DFT results

Crystal & Symmetry & Functional & Bulk modulus B$_0$ [GPa] \\
\hline
trigonal Cd$_2$HgSTe$_2$ & P3m1 & DFT (PBE) & 38 \\